crystal	system	functional	remark	result
reaction Ti(N(CH3)2)3(Cp)* → Ti(N(CH3)2)2(Cp)* + N(CH3)2* on Si-terminated C54-TiSi2(111) precovered with 8.8 Cl per nm²	periodic surface cell of 1.82 square nanometres	rev-vdW-DF2	the surface itself rearranges; counts from the reactant's rearranged layer; the top may be too high, as its layer is in a higher form than the reactant's; may include a further rebuilding of the surface	r(Ti···N) of the scissile bond in the transition structure 2.96 Å; transition-state imaginary-mode wavenumber with immobile slab atoms, sign dropped 68 cm^-1; net atomic Bader charges summed over the adsorbate in the transition state 0.09 e; ΔE$_{ZPE}$‡ for the forward reaction 0.08 eV
PtSSe over ZrS$_2$ (S, Pt and Se planes from the bottom up) under AbC AcB-to-AbC BaC sliding	stacking order: bottom → top, anions: uppercase, in-plane lattices: strained to match	r²SCAN+rVV10	not checked against measurements	interlayer binding energy in AbC AcB stacking 18.05 meV Å⁻²; sliding barrier per cell (AbC AcB start) 20.82 meV per unit cell; ΔE$_b$/A for sliding out of AbC AcB stacking 1.815 meV Å⁻²; sliding barrier per cell (AbC BaC start) 11.11 meV per unit cell; theoretical interlayer shear strength, sliding out of AbC AcB stacking 391 MPa